crystal  symmetry  method  remark  result
monoclinic Ga2O3(100)/tetragonal GeO2(110) junction  -  r2SCAN+rVV10 with HSE06 band edges  -  valence offset (film less substrate) 2.18 eV; conduction offset (film less substrate) 2.60 eV
Ba3In2O6(001)/PbS(100)  -  r2SCAN+rVV10  -  work of separation 1.01 J/m²; shortest distance across 2.57 Å; interface dipole -1.72 eV
BaTe(100)/Si2CN4(100) junction  -  r2SCAN+rVV10 with HSE06 band edges  -  valence offset (film less substrate) 2.05 eV; conduction offset (film less substrate) -1.67 eV
Sn(100)/BaZrO3(110)  -  r2SCAN+rVV10  this method failed a lab check: work of separation  work of separation 0.791 J/m²
SrCl2(111)/ZrCl2(0001) junction  -  r2SCAN+rVV10 with HSE06 band edges  -  valence offset (film less substrate) -3.37 eV; conduction offset (film less substrate) 1.91 eV
SrHfO3(010)/CaS(100) junction  -  r2SCAN+rVV10 with HSE06 band edges  -  valence offset (film less substrate) -1.89 eV; conduction offset (film less substrate) 0.456 eV
FeNi(100)/cubic SrZrO3(110)  -  r2SCAN+rVV10  this method failed a lab check: work of separation  work of separation 2.04 J/m²
K2Te(110)/LiH(100)  -  r2SCAN+rVV10  -  work of separation 0.271 J/m²; shortest distance across 2.84 Å; interface dipole -0.422 eV
TaN(10-11) [P-62m]/MgSiN2(010)  -  r2SCAN+rVV10  -  shortest distance across 1.82 Å; interface dipole 0.370 eV
NdSe(100)/AlSb(110)  -  r2SCAN+rVV10 with HSE06 band edges  this method failed a lab check: a barrier's change between two metals on one substrate; 4f levels left out  electron barrier 1.15 eV; hole barrier 0.402 eV
YNi2(111)/SrO(100), lattice match 2  -  r2SCAN+rVV10 with HSE06 band edges  this method failed a lab check: a barrier's change between two metals on one substrate  electron barrier 0.764 eV; hole barrier 4.01 eV
ReC  P-6m2, #187  r2SCAN  -  formation energy 0.19 eV/atom